compound	symmetry	theory	result
Nb2WMo2	Cmcm	r2SCAN	ε_2 at 0.5 eV excluding the intraband (Drude) term 56; ε_2 at 0.75 eV excluding the intraband (Drude) term 49; ε_2 at 1 eV excluding the intraband (Drude) term 31; ε_2 at 1.25 eV excluding the intraband (Drude) term 34; ε_2 at 1.5 eV excluding the intraband (Drude) term 33; ε_2 at 2 eV excluding the intraband (Drude) term 24
Fr2LiTaTe4	Fddd	r2SCAN+rVV10	tantalum electric field gradient (V_zz) -3.57 ×10²¹ V/m²; Ta-site field-gradient asymmetry parameter 0.37; absolute value of the nuclear quadrupole coupling constant of tantalum 274 MHz; highest Ta NQR frequency 57.8 MHz; tellurium electric field gradient (V_zz) 1.59 ×10²¹ V/m²; Te-site field-gradient asymmetry parameter 0.34
BaIrPdGe2	I-4m2	r2SCAN	real part of the dielectric function at 633 nm -3.4; imaginary relative permittivity (2nk) at 633 nm 13
NdCoGe	P4/nmm	r2SCAN	largest local spin moment inside an atomic sphere, neglecting 4f moments 1.50 μ_B
Cs5AuP2	P63/mmc	r2SCAN+rVV10	m_e* in the ab plane 0.48 m_e; effective mass of electrons along the crystallographic c axis 0.34 m_e
Y2OTe2	Ibam	r2SCAN+rVV10	ratio of bulk to shear moduli (K/G) 2.47; v_l 4.28 km/s; v_t 2.20 km/s; Debye sound velocity v_D 2.46 km/s; Debye temperature T_D 251 K; amorphous limit of the lattice thermal conductivity 0.57 W/(m K)
Sr2Mg2Cu	C2/c	r2SCAN	L* 86; CIELAB a* -1; CIELAB b* 6; C*_ab 6
HfFe4Cu	F-43m	r2SCAN	density of states at the Fermi energy including spin-orbit interaction 0.39 per eV per atom; binding energy per atom relative to free atoms (SOC included) 4.72 eV/atom
HfBe	Cmcm	r2SCAN	ΔH_f -0.1 eV/atom
C6H6AgNO3S	P21/c	r2SCAN+rVV10	ratio of bulk to shear moduli (K/G) 3.31; v_l 3.87 km/s; v_t 1.79 km/s; Debye sound velocity v_D 2.02 km/s; Debye temperature T_D 277 K; amorphous limit of the lattice thermal conductivity 0.88 W/(m K)
Sc4NiPd	F-43m	r2SCAN	first-neighbor distance r(Sc–Ni) 2.60 Å; first-neighbor distance r(Sc–Pd) 2.87 Å
Ti5Rh4Ir	P4/mmm	r2SCAN	density of states at the Fermi energy including spin-orbit interaction 0.86 per eV per atom; binding energy per atom relative to free atoms (SOC included) 5.88 eV/atom
C19H11Cl2N3O2S	P-1	r2SCAN+rVV10	sulfur electric field gradient (V_zz) -18.5 ×10²¹ V/m²; S-site field-gradient asymmetry parameter 0.93; absolute value of the nuclear quadrupole coupling constant of sulfur 31.0 MHz; highest S NQR frequency 17.6 MHz
SrCaPdZn	R3m	r2SCAN+rVV10	number of electrons in occupied 4d states per Pd atom 9.7; barycentre of the filled part of the Pd 4d band referenced to the Fermi energy -3.18 eV; number of electrons in occupied 3d states per Zn atom 10; barycentre of the filled part of the Zn 3d band referenced to the Fermi energy -7.49 eV
La3CuGa10	Pmmm	r2SCAN	V/N 21 Å³/atom
Ca2Pt6P	C2/m	r2SCAN	mean imaginary part of the interband dielectric function from 800 to 2500 nm 39